Computed values

r2SCAN run on monoclinic ZnTi5N6 (space group C2/m) finished: E_surf for the lowest-energy termination of the most easily formed face in the N-rich limit = 1.32 J/m2
r2SCAN run on monoclinic Sc3Zr2N4 (space group C2/m) finished: E_surf for the lowest-energy termination of the most easily formed face in the N-rich limit = 1.41 J/m2, work function Φ for the most stable facet and termination at the N-rich limit = 2.82 eV
r2SCAN run on hexagonal AlZr3N2 (space group P6_3/mmc) finished: E_surf for the lowest-energy termination of the most easily formed face in the N-rich limit = 1.65 J/m2, work function Φ for the most stable facet and termination at the N-rich limit = 3.34 eV
r2SCAN run on HfTiN2 (space group R-3m) finished: E_surf for the lowest-energy termination of the most easily formed face in the N-rich limit = 1.56 J/m2, work function Φ for the most stable facet and termination at the N-rich limit = 2.35 eV
r2SCAN run on rocksalt zirconium(III) nitride (space group Fm-3m) finished: E_surf for the lowest-energy termination of the most easily formed face in the N-rich limit = 1.55 J/m2, work function Φ for the most stable facet and termination at the N-rich limit = 2.09 eV
r2SCAN run on Zr15N16 (space group P-1) finished: E_surf for the lowest-energy termination of the most easily formed face in the N-rich limit = 1.47 J/m2
r2SCAN run on rhombohedral Mg5Ta3N8 (space group R-3m) finished: E_surf for the lowest-energy termination of the most easily formed face in the N-rich limit = 1.20 J/m2, work function Φ for the most stable facet and termination at the N-rich limit = 2.84 eV
r2SCAN run on orthorhombic Ti4N (space group Cmmm) finished: E_surf for the lowest-energy termination of the most easily formed face in the N-rich limit = 2.09 J/m2